Calculated properties

| Formula | Symmetry | System | Method | Remark | Result |
|---|---|---|---|---|---|
| the transition state of the gas-phase protolysis Hf(OH)2I2 + H2O → Hf(OH)3I + HI | - | singlet path | ωB97X-D3(BJ) | - | bond-forming H···I distance 1.70 Å; Mayer bond order of the incipient H···I bond 0.78 |
| anatase (titania) | - | nitrogen–magnesium complex (N(O)–Mg(Ti)), charge 0, spin 1/2, about Cs symmetry, nucleus: Ti with 5 O at 1.77 to 2.06 Å and 1 N at 2.02 Å, 2.02 Å from the atom with the most spin | PBEsol on HSE06 geometries | - | isotropic hyperfine parameter a for ⁴⁷Ti 3.55 MHz; axial component of the ⁴⁷Ti hyperfine tensor, (A∥ − a_iso)/2 0.53 MHz; integrated spin magnetization in the atom's Voronoi volume 0.015 electrons |
| gaseous IrO2F | - | name: fluorodioxoiridium | binary-encounter-Bethe (BEB) theory on Hartree-Fock orbitals with an ωB97M-V threshold | not checked against measurements; its ionization threshold is unsure | electron-impact TICS at 12 eV 0.0520 Å²; electron-impact TICS at 15 eV 0.311 Å²; electron-impact TICS at 20 eV 1.31 Å² |
| bromellite (beryllia) | - | vacancy–sulfur complex (V(O)–S(O)), in the lowest-lying minimum on its diffusion path | r2SCAN | a rival form or path lies close; not checked against measurements | lowest diagonal component of the elastic dipole tensor in its principal axes, for charge state +2 and a Fermi level at the valence band edge (positive if it swells the crystal) 19.9 eV; intermediate principal value of the elastic dipole tensor (positive = expansive) for charge state +2, Fermi level at the VBM 22.2 eV; largest principal value of the elastic dipole tensor in charge state +2 with the Fermi level at the VBM (positive for lattice expansion) 31.8 eV |
| reaction Mo(CH2CHCH2)Cp(CO)2* → Mo(cyclo[CCHCHCHCH])(CH2CHCH2)(CO)2* + H* on Mo(111) | - | - | harmonic transition-state theory on optB88-vdW//rev-vdW-DF2 | the same calculation in rev-vdW-DF2 missed its lab check on barriers | log10 of the rate constant of the forward reaction in s⁻¹ at 200 °C 7.5; log10 of the rate constant of the forward reaction in s⁻¹ at 300 °C 8.5; log10 of the rate constant of the forward reaction in s⁻¹ at 400 °C 9.2; log10(k_rev/s⁻¹) at 300 °C, per site at unit coverages 5.7 |
| interstitial Zn near the interface of amorphous SiO2 on amorphous InGaZnO4 (model 2) | - | 0.7 Å into the amorphous SiO2 from interface 1, bonded to 4 O at charge +2, bonded to 4 O at charge 0 | TASK | one site in one model; includes a wider rearrangement of the stack; the same calculation in HSE06 missed its lab check | defect effective U parameter centered on charge state +1 -1.17 eV |
| gallium(III) arsenide | - | gallium–carbon complex (Ga(As)–C(As)), charge 0, spin 1/2, about Cs symmetry, nucleus: As with 4 Ga at 2.45 to 2.47 Å, 4.02 Å from the atom with the most spin, mean of 2 alike | PBEsol on HSE06 geometries | probably depends on the cell's size | integrated spin magnetization in the atom's Voronoi volume 0.057 electrons |
| F_O defect in a-Ga-Zn-O (Ga/Zn = 5/1) | - | site: O, original coordination: 3 Ga (1.86, 1.86, 1.95 Å), Fermi level: CBM, reference states: ½F2 and ½O2 | HISS | a learned potential made the glass; not checked against measurements; one site in one model | defect formation energy, q = +1 0.66 eV; defect formation energy, q = -1 -0.64 eV |
| wurtzite GaN | P63mc | Ca on Ga's site next to Sn on Ga's site, in its lowest form at each charge | r2SCAN | not checked against measurements | algebraically smallest eigenvalue of Pij, the elastic dipole tensor, in the 0 charge state (positive if the crystal expands) 17.4 eV; middle principal value of the elastic dipole tensor Pij at q = 0 (positive = expands the crystal) 23.3 eV; maximum eigenvalue of the elastic dipole tensor Pij for q = 0 (positive = expansive) 23.5 eV |
| the aqueous cleavage of the Zr-O bond of Zr(OH)3-OZr(OH)3 (a cluster model of ZrO2) by HF | - | 1 further explicit water, etchant at 1 mol/L, a path on which the metal first binds the new group | LC-ωPBE-D3(BJ)/SMD//B3LYP-D4 | this method missed its lab check; rough, as its top isn't a saddle; the metal has fewer neighbors than in many solids, so may react far more easily than its film; the metal may hold too few waters; ωB97M-V's barriers on metals are below measured ones; forms with a further bridge, which can be much lower, were left out | ΔG‡ at 25 °C (maximum rise in G from the reactants or any prior minimum) 52.0 kJ/mol; log10 of the reaction rate per bond in 1/s from the Eyring equation at 25 °C with 1 M etchant 3.7 |
| reaction Ir(cod)(Cp)* → Ir(cod)* + (Cp)* on Ir(100) | - | cod: 1,5-cyclooctadiene | harmonic transition-state theory on rev-vdW-DF2 | this method missed its lab check on barriers; DFT didn't follow the whole path | log10 of the rate constant of the forward reaction in s⁻¹ at 200 °C 10.1; log10 of the rate constant of the forward reaction in s⁻¹ at 300 °C 10.4; log10 of the rate constant of the forward reaction in s⁻¹ at 400 °C 10.7; log10(k_rev/s⁻¹) at 300 °C, per site at unit coverages -23.9; log10 of the reactive sticking coefficient at 300 °C 0.0 |
| one boron atom introduced into the amorphous Ti60Ni40 structure | - | in one cell, at the most stable site, with nearby atoms Ni 2.17, Ti 2.33, Ti 2.34, Ti 2.38, Ti 2.43, Ti 2.43, Ti 2.43, Ti 2.47, Ti 2.97 Å away | r2SCAN | a most stable site has a host atom moved to another place, and a lower one may have been missed; a learned potential made the glass | Bader effective charge of B -1.90 e; approximate V̄_B per atom 1.5 Å3; B-induced change in total cell magnetization -0.55 μB; largest displacement of any host atom (here Ni) 4.21 Å |
| amorphous In-Ga-Zn-O (In:Ga:Zn = 2:1:3) | - | O atom (bonded to 2 In and 1 Zn; 2.57 Å from the defect) at an O vacancy with one H 2.2 Å away (charge -1; as H on metal; the missing O was bonded to 1 Ga and 2 Zn; the metals nearest to the vacant site are In at 1.6 Å, In at 1.8 Å, Ga at 2.5 Å, Zn at 2.6 Å and Zn at 3.2 Å) | LAK on r2SCAN geometries | such values missed their lab check; a learned potential made the glass; the structure isn't a minimum in HSE06; metals trap two of the electrons, and in HSE06 such forms are almost never as stable as charge +1; includes a lasting rearrangement of the glass | ¹⁷O QCC (C_Q) 5.45 MHz |
| TiN(111) with 1 ML O in the next-layer N positions and H on one third of the O | - | band of the antisymmetric deformation of CH3 bonded to Si (6 modes per cell) at the reacting site after the step O-H* + SiMe3(NMe2) → O-SiMe3* + HNMe2, cell covering 0.9 square nanometres | PBEsol | not checked against measurements; an idealized termination; the product may have lower forms | IR band intensity per simulation cell (electric field along the surface normal) 14 km/mol |
| bixbyite indium sesquioxide | - | titanium–nitrogen complex (Ti(In)–N(O)), charge +2, on the In site with 6 O at 2.13 to 2.23 Å, atom: Ti with 1 N at 1.93 Å and 5 O at 1.98 to 2.06 Å, part of the defect | PBEsol ΔSCF on r2SCAN geometries | such values missed their lab check, which had only other elements | Ti 2p BE shift referenced to the titanium-on-indium defect with charge +1 -0.30 eV |
| Pt_3 cluster on the clean RuAl(110) surface | - | unreacted with the surface | PBEsol | the same calculation in r2SCAN+rVV10 missed its lab check | total energy difference, heaped or upright configuration minus flat-lying configuration 1.89 eV |